DFT results

Crystal, Space group, Functional, Average of the 4 shortest interatomic distances from the Se site [Å]
Cu2MgSiSeTe3, #8, HSE06 hybrid DFT, 2.463
Hg2CdMgSe4, #8, r2SCAN meta-GGA, 2.647
ZnHg2Cd2Se5, #8, r2SCAN meta-GGA, 2.625